Computed values

* ordered Lu2S2Te0.5Se0.5 [C2/m]: DFT-r2SCAN harmonic mean of the directional hole effective masses 0.681 m₀, ω_max(Γ) of the simulation cell 334.4 cm^-1, mixing energy relative to Lu2S2Se and Lu2S2Te in the Immm structure 13.11 meV per atom
* Y2RuZn2 [I4/mmm]: DFT-PBEsol (remark: without LO-TO splitting) top zone-centre optical mode 201 cm^-1
* HP-bismuth oxide, biaxial ε∥ = +0.8%, (0001) plane: GW (G0W0@r2SCAN) calculated minimum direct band gap 2.465 eV; vs expt.: unstrained Bi2O3 (β, tetragonal, P-421c): band gap = 2.58 eV
* Sc3TiZn4 [P4/mmm]: DFT-HSE06 density of states N(E) averaged over approximately EF ± 0.2 eV 0.600 states/eV per atom
* PdPt3 [I4/mmm]: DFT-PBEsol electron-phonon resistivity at 300 K 11.0 μΩ cm
* SrRuTeO6 [P312], at 20 GPa: MACE-MPA-0 (machine-learned potential) softest optical mode frequency at q = 0 (negative if unstable) 65.61 cm^-1
* Hg3As2Cl2 [P-1]: optB88-vdW calculated bandgap energy 0.61 eV
* Pb4Ge3Si3 [Imm2]: DFT-PBEsol density of states N(E) averaged over approximately EF ± 0.2 eV 0.158 states/eV per atom
* ZrMo2C [P6_3/mmc]: DFT-r2SCAN E_f -0.06 eV/atom
* Zr3BN [R-3], lattice fixed to that of Zr3CN: DFT (LDA) density of states N(E) averaged over approximately EF ± 0.2 eV 0.665 states/eV per atom
* Zr3VP4 [P3m1]: DFT-r2SCAN B0 145 GPa
* ordered Na1.5Li0.5O [P-4m2]: DFT-PBEsol (remark: without LO-TO splitting) top zone-centre optical mode 410 cm^-1
* La2Co4ZnGe3 [P-4m2]: MACE-MPA-0 (machine-learned potential) (remark: without LO-TO splitting) top zone-centre optical mode 248 cm^-1
* RaMgPH [P3m1], biaxial ε∥ = -1%, (0001) plane: HSEsol cell volume per atom 21.7 Å³/atom
* SnSi5 [P3m1], biaxial ε∥ = -1.5%, (0001) plane: DFT-r2SCAN lattice strain Δd/d0 of the (0001) planes 0.627 %
* Sc2TiMnAu8 [I4/mmm]: AM05 (remark: doubtful: it includes the strain energy of another functional's geometry) E_f -0.52 eV/atom